| compound | symmetry | case | measured | functional | remark | theoretical band gap [eV] |
|---|---|---|---|---|---|---|
| lanthanum palladium telluride (La2PdTe) | No. 166 | - | - | r2SCAN | - | 0.0 |
| cubic spinel Ga2ZnO4 | - | at 1.5 GPa | - | HSE06 | - | 4.4 |
| Mg5VO6 | C2/m | - | - | LDA | - | 0.7 |
| W3MoS4O4 | Pm | - | - | MN15 | - | 2.6 |
| magnesium selenide (MgSe) | No. 160 | +3% uniaxial strain along [1-100], other dimensions held | unstrained MgSe (zinc blende, F-43m): band gap 4.05 eV (300 K) | SCAN+rVV10 | - | 3.1 |
| Mg2Si2PSbAs2 | No. 5 | - | - | PBEsol+D3(BJ) | - | 0.9 |
| Si2Ge3 | No. 74 | - | Si0.4Ge0.6 (alloy, amorphous): optical gap 1.41 eV (film, hydrogenated alloy) | HISS+SOC | - | 1.2 |
| Cd4SnSiO8 | F-43m | - | - | DD-r2SCANH | - | 3.1 |
| BeHF | I212121 | - | - | HSE06 | - | 7.6 |
| VMoGe4 | Cmmm | - | - | PBEsol | - | 0.0 |
| K3Br2ClF6 | No. 12 | - | - | PBEsol | - | 2.9 |
| intermetallic V10InGa | No. 12 | +2% biaxial strain in the (100) plane | - | optB88-vdW | - | 0.0 |
| AuZn2Ga | P4/mmm | - | - | HISS | - | 0.0 |
| zinc-blende CdS | - | - | band gap 2.5 eV (cubic, direct) | LDA | - | 0.8 |
| gamma-InSe | R3m | - | band gap 1.32 eV (rhombohedral, indirect) | HSE06+D3 | - | 1.2 |
| Li2O | P42/mnm | +1.5% uniaxial strain along [100], other dimensions held | unstrained Li2O (Fm-3m): band gap 8.0 eV (single crystal) | HSE12s | - | 5.4 |
| intermetallic Pd10ZnIn | No. 12 | - | - | HSE06 | - | 0.0 |
| TlCdInI5Br | P1 | - | - | PBEsol | - | 1.4 |
| Sr2CaGaN3 | P4/mmm | +1.8% shear strain between [110] and [001] | - | r2SCAN+D4 | doubtful: so small a gap may close between the k-points | 0.0 |
| TiSi2C3 | No. 156 | - | - | PBEsol | - | 1.2 |
| Al3InSb2As2 | No. 38 | - | - | HSE06 | - | 0.9 |
| Zn5MgS5Se | No. 156 | - | - | CAM-B3LYP | - | 5.6 |
| GaBa2O3Cl | No. 129 | - | - | r2SCAN | - | 2.4 |
| CaCsCO3F | No. 187 | - | - | AM05 | - | 4.5 |
| sodium silver aluminum sulfide (NaAgAl2S4) | No. 82 | - | - | HSE06 | - | 3.6 |
| L12 SnPd3 | No. 221 | +3% biaxial strain in the (110) plane, other dimensions held | - | HSE06 | - | 0.0 |
| Li7TaO6 | R3 | +2.4% biaxial strain in the (0001) plane | - | r2SCAN+rVV10+SOC | - | 4.9 |
| ScSbSeTe2 | No. 12 | - | - | HLE17 | - | 1.1 |
| Sb4S5 | No. 4 | at 3 GPa | - | N12-SX | - | 1.5 |
| tin telluride (SnTe) | No. 166 | -0.75% biaxial strain in the (0001) plane | unstrained SnTe (rock-salt, Fm-3m): band gap 0.3 eV (0 K, direct) | r2SCAN | - | 0.0 |
| Al4GaPSb4 | No. 160 | +3% biaxial strain in the (0001) plane | - | HSE06 | - | 0.7 |
| rhodium fluoride (RhF3) | No. 167 | - | - | DD-RSH-CAM | - | 4.3 |